According to PBEsol, a Zn substitutional on In (site 2 of 4) in Ni$_6$CuIn$_5$ in #187 (1/15 substitution) has a density of states N(E) averaged over approximately E$_F$ ± 0.4 eV of 0.587 states/eV per atom. At the r2SCAN+rVV10 level, the PbSnSSe (11$\bar{2}$0) surface in #160 (8.4 Å thick layer) (remark: doubtful: the cells may differ in a second way, such as a distortion that only some of them made, so their differences needn't come from the stated change) shows a calculated direct gap E$_g$,dir of 1.179 eV. According to PBEsol, Ce substituting for La in SrLaRh5As2 in P4/mmm (1 in 4) has a density of states N(E) averaged over approximately E$_F$ ± 0.4 eV of 0.498 states/eV per atom. According to HSE06, the BaSrCdAs$_2$ (1 0 0) surface in #36 (9.0 Å thick layer) has a specific surface energy of 0.80 J m-2. According to LDA, the Pt$_2$In$_3$ (0001) surface in #164 (16.6 Å thick layer) has a calculated energy band gap of 0.00 eV. According to rev-vdW-DF2, a Se substitutional on S (3-fold site) in Sb$_2$STe$_2$ in #8 (1/6 substitution) has a lattice parameter a of 7.255 Å, a unit cell dimension b of 4.188 Å, a c-axis length of 19.73 Å, a mean dopant–neighbour distance over the 3 closest atoms of 2.874 Å and a relative change in volume per atom of 0.711 %. According to MS1, a neutral Pd antisite on the Pt site (site 4 of 5) in Pt$_{12}$Pd$_3$Ga in #123 (supercell size: 32 atoms) has a density of states N(E) averaged over approximately E$_F$ ± 0.4 eV of 1.225 states/eV per atom. According to HSE06, Co$_4$Pd$_5$PtNi$_2$ in #1 (remark: doubtful: it includes the strain energy of another functional's geometry) has a Co$_2$Pd$_3$Ni–Co$_2$Pt$_3$Ni mixing energy (Cm endmembers as reference) of 3.427 meV atom⁻¹. At the r2SCAN+rVV10 level, the LuSeO$_3$F (1 0 0) surface in #11 (8.5 Å thick layer) shows a specific surface energy of 0.62 J m-2. At the HSE06 level, the Cd$_3$Zn$_2$S$_2$Te$_3$ (11$\bar{2}$0) surface in #160 (8.5 Å thick layer) shows an IP of 5.96 eV. At the HSE06 level, a neutral Cu-site vacancy (site 1 of 3) in InCu$_3$Ga$_4$O$_8$ in #25 (supercell size: 32 atoms) shows a calculated energy gap between occupied and unoccupied states of 0.000 eV. At the PBEsol level, Cd2ZnSSe2 in P3m1 shows a formation enthalpy of -0.62 eV per atom.